Computed values

(001) MnTi2O4 surface [I41/a], terminated by Mn over 2 O and, on the other side, terminated by 2 O over 2 Ti by r2SCAN+U => average surface energy 1.27 J/m², offset of occupied surface levels above the VB edge 0.16 eV, mean tensile surface stress averaged over in-plane directions 0.6 N/m
TiRh4Zn2Al [P4/mmm], (101) surface, ending in half a plane of Rh over TiAl and, on the other side, ending in half a plane of Rh over 2 Zn by r2SCAN => average surface energy 2.57 J/m², mean tensile surface stress averaged over in-plane directions 1.6 N/m
(110) Mg2HgCdSe4 surface [I-42m], terminated by Mg2Se2 over HgCdSe2 and, on the other side, terminated by HgCdSe2 over Mg2Se2 by r2SCAN+rVV10 => average surface energy 0.51 J/m², offset of occupied surface levels above the VB edge 0.15 eV, mean tensile surface stress averaged over in-plane directions 0.2 N/m
(001) Sc3FeSi3 surface [C2/m], terminated by Sc over Si and, on the other side, terminated by ScSi over ScSi by r2SCAN => average surface energy 1.52 J/m², mean tensile surface stress averaged over in-plane directions 1.7 N/m
chalcopyrite ZnSnN2 [I-42d], (001) surface, ending in Sn (out of ZnSn) over 2 N and, on the other side, ending in Zn (out of ZnSn) over 2 N by r2SCAN => average surface energy 2.57 J/m², mean tensile surface stress averaged over in-plane directions 0.3 N/m
K6Co2O5 [P42/mnm], (111) surface, ending in K2O over K and, on the other side, ending in K over K and 2 K by r2SCAN+U => average surface energy 0.34 J/m², offset of occupied surface levels above the VB edge 0.23 eV, unoccupied surface-state position below the conduction band edge 0.99 eV, mean tensile surface stress averaged over in-plane directions 0.4 N/m
(0001) Tb5Si3B surface [P63/mcm], terminated by Tb3Si3 over Tb2B and, on the other side, terminated by Tb2B over Tb3Si3 by r2SCAN => average surface energy 1.17 J/m², mean tensile surface stress averaged over in-plane directions -0.4 N/m
Cu3Sn(PO4)4 [Pm], (101) surface, ending in 2 O over O by r2SCAN => average surface energy 0.51 J/m², mean tensile surface stress averaged over in-plane directions 0.3 N/m
(001) SrNi2Sn2 surface [P4/nmm], terminated by half a layer of Sr over Sn and, on the other side, terminated by half a layer of Sr over Ni by r2SCAN => average surface energy 1.06 J/m², mean tensile surface stress averaged over in-plane directions -0.1 N/m
(11-20) Sr6Nb7O21 surface [R-3], terminated by O (out of SrNbO) over half a layer of O, SrNb (out of SrNbO) and O by r2SCAN => average surface energy 1.54 J/m², mean tensile surface stress averaged over in-plane directions 0.9 N/m
(100) CdSnAs2 surface [P-4m2], terminated by SnAs over CdAs and, on the other side, terminated by CdAs over SnAs by r2SCAN+rVV10 => average surface energy 0.75 J/m², mean tensile surface stress averaged over in-plane directions 0.7 N/m
Zr2Pd2GaBi [I-42d], (101) surface, ending in Pd over ZrBi, Pd and ZrGa and, on the other side, ending in ZrBi over Pd and ZrGa by r2SCAN => average surface energy 1.48 J/m², mean tensile surface stress averaged over in-plane directions 1.9 N/m
TmTl [Pm-3m], (111) surface, ending in Tl over Tm and, on the other side, ending in Tm over Tl by r2SCAN => average surface energy 0.96 J/m², mean tensile surface stress averaged over in-plane directions 1.4 N/m
MnCu4Sn [F-43m], (111) surface, ending in half a plane of Sn over Cu and, on the other side, ending in half a plane of Sn over 3 Cu by r2SCAN => average surface energy 1.47 J/m², mean tensile surface stress averaged over in-plane directions 1.5 N/m
(110) Ti3B2 surface [P4/mbm], terminated by 2 Ti over Ti and, on the other side, terminated by Ti over B by r2SCAN => average surface energy 2.87 J/m², mean tensile surface stress averaged over in-plane directions 3.3 N/m
(001) Sc2Mg2Ag2AuZn surface [P-4m2], terminated by AgZn over ScMg and, on the other side, terminated by ScMg over AgAu by r2SCAN => average surface energy 1.36 J/m², mean tensile surface stress averaged over in-plane directions 1.2 N/m